Task: estimate the r²SCAN+rVV10 result for a cubic VH$_{2}$(110)/B2 SmRh(110) stack.
Answer: work of separation 2.30 J/m², shortest distance across 1.77 Å and contact potential 0.402 eV

Task: estimate the r²SCAN+rVV10 result for a cubic PtSn$_{2}$(110)/orthorhombic SrHfO$_{3}$(001) stack (remark: this method failed a lab check: work of separation).
Answer: work of separation 0.790 J/m²